First-principles data

compound, symmetry, case, functional, remark, result
AsNaS2, No. 14, -, DFT-r2SCAN, -, DOS effective mass of electrons m_de 0.86 mₑ; density of states effective mass of holes m_dh 1.60 mₑ; minimum interband spacing to the next-higher band over near-edge electron states 1.48 eV; lightest principal electron mass 0.28 mₑ; electron effective mass in the heaviest direction 2.52 mₑ; energy of the lowest opposite-spin conduction state above the conduction band minimum 0.00 eV
Sr3MgSi2O8, C2/c, -, a fit to the RPA's screening (on r2SCAN's bands), -, screening wave vector 1.43 Å⁻¹
(0 0 1)-oriented GeNi6V surface, No. 123, -, DFT-r2SCAN, -, surface formation energy 2.09 J/m²
(1 1 -1)-oriented P3SbSi2Zn2 surface, No. 5, -, DFT-r2SCAN, -, surface formation energy 0.80 J/m²
(2 0 -1)-oriented C16Si15W surface, No. 8, -, DFT-r2SCAN, may be polar, surface formation energy 2.64 J/m²
LiCd2InTe4, I-42m, (001) surface, r2SCAN+rVV10, -, surface formation energy 0.46 J/m²
Ba4Ir6O19, No. 197, -, DFT-r2SCAN, -, K_0 121 GPa
AgBr6GdNa2, No. 5, -, r2SCAN+rVV10, -, mass per unit volume 4.44 g/cm^3; E_hull (compound itself excluded from the hull) 21 meV atom⁻¹; crystal binding energy relative to isolated atoms 3.50 eV per atom
CuHg2BSe4, I-4, -, r2SCAN+rVV10, -, K_0 71 GPa
(0 0 1)-oriented BaLiN surface, No. 131, -, DFT-r2SCAN, -, work function Φ 2.47 eV
pyrochlore O7Ti2Y2, No. 227, -, DD-r2SCANH with spin-orbit coupling, -, calculated energy band gap 4.96 eV
GaN4PZn2, No. 31, -, DFT-r2SCAN, -, formation energy per atom -0.58 eV per atom
alpha-Ge3N4, -, substitutional carbon on the nitrogen site, "the study of a defect (r2SCAN, against HSE06's band edges)", -, "formation energy of the defect with the Fermi level at mid-gap, under growth conditions that favour it 2.18 eV"
Ag5Cd8, I-43m, (310) surface, DFT-r2SCAN, -, surface formation energy 0.89 J/m²
BiSnO2Cl, I4mm, "scheme: MBD-FI, parts: layers", HSE06 without dispersion (on r2SCAN+rVV10's structures), -, "exfoliation energy (HSE06, no vdW correction) 5.3 meV Å⁻²"
AlCOSc, No. 166, -, r2SCAN+rVV10, -, DOS effective mass of electrons m_de 1.56 mₑ; density of states effective mass of holes m_dh 1.70 mₑ; minimum interband spacing to the next-higher band over near-edge electron states 0.49 eV; lightest principal electron mass 0.38 mₑ; electron effective mass in the heaviest direction 1.59 mₑ; energy of the lowest opposite-spin conduction state above the conduction band minimum 0.00 eV
BaCuGa2, No. 63, -, r2SCAN+rVV10, -, G-modulus 28 GPa; E-modulus 73 GPa
TaBe3, R-3m, (01-12) surface, DFT (LDA), -, work function Φ 4.43 eV
N8RaSrV4, No. 162, -, DFT-r2SCAN, -, calculated energy band gap 1.56 eV
Cr3Rh7, No. 12, -, DFT-r2SCAN, -, volume 13.6 Å3/atom
Mg3O8V2, No. 12, -, DFT-r2SCAN, -, volume 10.9 Å3/atom
InSc2Se4, No. 12, -, DFT-r2SCAN, -, calculated direct gap E_g^dir 1.67 eV
Mo3Ti5, No. 25, -, DFT-r2SCAN, -, volume 16.4 Å3/atom
(1 0 1)-oriented kesterite AgCuSe4SnZn surface, -, -, r2SCAN+rVV10, -, surface formation energy 0.48 J/m²